Computed values

| Compound | Symmetry | Theory | Maximum polar LO phonon wavenumber [1/cm] |
|---|---|---|---|
| CrZrNbO6 | P42nm | r²SCAN+U and HSE06 | 797 |